{"compound": "monoclinic GaAl₄Sb₅", "space_group": "Cm, No. 8", "method": "r²SCAN", "a [Å]": 7.553, "lattice parameter b [Å]": 21.81, "unit cell dimension c [Å]": 4.361}
{"compound": "luzonite-type InGa₃P₄", "system": "substitutional Si impurity at the P site (Si_P), 6.25% Si", "method": "GGA-PBE", "a [Å]": 5.626, "mean dopant–neighbour distance over the 4 closest atoms [Å]": 2.437, "relative change in volume per atom [%]": 0.468}
{"compound": "trigonal InGa₂AlAs₄", "space_group": "P3m1, No. 156", "system": "substitutional Sn impurity at the Ga site (Sn_Ga) (site 1 of 2), 25% Sn", "method": "GGA-PBEsol", "a [Å]": 4.110, "unit cell dimension c [Å]": 13.76, "mean dopant–neighbour distance over the 4 closest atoms [Å]": 2.687, "relative change in volume per atom [%]": 3.878}
{"compound": "monoclinic CoNi₂", "space_group": "C2/m, No. 12", "method": "GGA-PBEsol", "a [Å]": 12.71, "lattice parameter b [Å]": 2.443, "unit cell dimension c [Å]": 4.251, "volumetric mass density [g/cm^3]": 9.411, "average nearest-neighbor distance [Å]": 2.427, "β angle of the conventional unit cell [degrees]": 109.5}